DFT results

Task: estimate the r2SCAN result for a Ga atom (neighbours O at 1.82, 1.83, 1.88 and 1.89 Å; nearest metal Zn at 3.16 Å; 4.67 Å from the defect) at an O vacancy (charge +1; the missing O was bonded to 1 Ga and 2 Zn; nearest metals Ga at 1.8 Å, Zn at 2.0 Å, Zn at 2.2 Å, Zn at 3.0 Å and Ga at 3.6 Å) in amorphous InGaZnO4 of low density (5.24 g/cm³) (remark: not checked against measurements; a learned potential made the glass; this method's Ga and In couplings were 30 to 70% too small in two measured radicals; the isotropic part lacks core polarization; this form is never the stable one in HSE06).
Answer: isotropic hyperfine parameter for ⁶⁹Ga 83.9 MHz, smallest-magnitude principal component of the ⁶⁹Ga HFC tensor 80.5 MHz, principal ⁶⁹Ga hyperfine coupling constant of intermediate magnitude 80.6 MHz and largest-magnitude ⁶⁹Ga A-tensor principal component 90.7 MHz

Task: estimate the r2SCAN result for a Ga atom (neighbours O at 1.81, 1.86, 1.93 and 1.98 Å; nearest metal Ga at 2.94 Å; 4.92 Å from the defect) at an O vacancy (charge +1; the missing O was bonded to 3 Ga; nearest metals Ga at 1.8 Å, Ga at 1.8 Å, Ga at 1.9 Å, Ga at 3.4 Å and Ga at 3.5 Å) in amorphous Ga₂O₃ (remark: not checked against measurements; a learned potential made the glass; this method's Ga and In couplings were 30 to 70% too small in two measured radicals; the isotropic part lacks core polarization; this form is never the stable one in HSE06).
Answer: isotropic hyperfine parameter for ⁶⁹Ga 40.9 MHz, smallest-magnitude principal component of the ⁶⁹Ga HFC tensor 38.7 MHz, principal ⁶⁹Ga hyperfine coupling constant of intermediate magnitude 39.0 MHz and largest-magnitude ⁶⁹Ga A-tensor principal component 45.2 MHz